We ran ωB97M-V//ωB97X-D3(BJ) on loss of CO from gas-phase FeCl₂(CO)₃⁺ to form FeCl₂(CO)₂⁺ (remark: not checked against measurements; a ground state's spin is unsure) and found that its dissociation energy at 0 K is 0.46 eV. When the gas-phase dissociation AlHMeCl⁻ → AlHMe⁻ + Cl is calculated with ωB97M-V//ωB97X-D3(BJ) (remark: not checked against measurements), the dissociation energy at 0 K is 4.65 eV. We ran ωB97M-V//ωB97X-D3(BJ) on the gas-phase reaction ReOF₃⁻ → ReOF₂ + F⁻ (remark: not checked against measurements) and found that its dissociation energy at 0 K is 3.72 eV. When removal of one neutral chlorine atom from SiCl₃(OSiH₃)⁺ in vacuum to leave SiCl₂(OSiH₃)⁺ is calculated with ωB97M-V//ωB97X-D3(BJ) (remark: not checked against measurements), the dissociation energy at 0 K is 1.41 eV. When the gas-phase dissociation GaMe2Et⁺ → GaMeEt + CH3⁺ is calculated with ωB97M-V//ωB97X-D3(BJ) (remark: not checked against measurements), the dissociation energy at 0 K is 4.86 eV. When the reaction SnBr₃⁺(g) → SnBr₂(g) + Br⁺(g) is calculated with ωB97M-V//ωB97X-D3(BJ) (remark: not checked against measurements), the dissociation energy at 0 K is 4.83 eV. We ran ωB97M-V//ωB97X-D3(BJ) on the gas-phase dissociation PH2(vinyl)⁺ → PH2 + C2H3⁺ (remark: not checked against measurements) and found that its dissociation energy at 0 K is 3.22 eV. When the reaction CH₃⁺(g) → CH₂(g) + H⁺(g) is calculated with ωB97M-V//ωB97X-D3(BJ) (remark: not checked against measurements), the dissociation energy at 0 K is 8.43 eV. We ran ωB97M-V//ωB97X-D3(BJ) on removal of one neutral chlorine atom from ZrCl₃(NCO)⁺ in vacuum to leave ZrCl₂(NCO)⁺ (remark: not checked against measurements) and found that its dissociation energy at 0 K is 1.61 eV. We ran ωB97M-V//ωB97X-D3(BJ) on the dissociation of gaseous SeO(OH)⁻ into SeO and OH⁻ (remark: not checked against measurements) and found that its dissociation energy at 0 K is 2.30 eV. We ran ωB97M-V//ωB97X-D3(BJ) on removal of one neutral bromine atom from GaFBr⁺ in vacuum to leave GaF⁺ (remark: not checked against measurements) and found that its dissociation energy at 0 K is 3.39 eV. We ran ωB97M-V//ωB97X-D3(BJ) on the gas-phase reaction HfClBr₂⁻ → HfClBr + Br⁻ (remark: not checked against measurements; spin-contaminated) and found that its dissociation energy at 0 K is 2.41 eV. We ran ωB97M-V//ωB97X-D3(BJ) on the reaction TiF₄⁺(g) → TiF₃(g) + F⁺(g) (remark: not checked against measurements) and found that its dissociation energy at 0 K is 8.62 eV. We ran ωB97M-V//ωB97X-D3(BJ) on the gas-phase dissociation HfOBr⁻ → HfBr + O⁻ (remark: not checked against measurements) and found that its dissociation energy at 0 K is 7.92 eV. When the gas-phase reaction VOBr⁻ → VO + Br⁻ is calculated with ωB97M-V//ωB97X-D3(BJ) (remark: not checked against measurements), the dissociation energy at 0 K is 2.35 eV. When the gas-phase dissociation MoCp2(NH2)2⁺ (rearranged) → MoCp2(NH2) + NH2⁺ is calculated with ωB97M-V//ωB97X-D3(BJ) (remark: not checked against measurements), the dissociation energy at 0 K is 7.16 eV.